compound & space group & case & method & remark & result \\
\hline
Hf3S2Se2Te2 & C2, monoclinic & isolated sheet, number of layers: 2 & vdW-DF & - & E_vac − E_CBM 4.90 eV \\
EuCdPb intermetallic & P6_3mc, hexagonal & (11-20) surface, t_film = 10.0 Å & DFT (PBEsol) & doubtful & electronic DOS in a window of about ±0.2 eV centered on the Fermi energy 1.794 states/eV per atom \\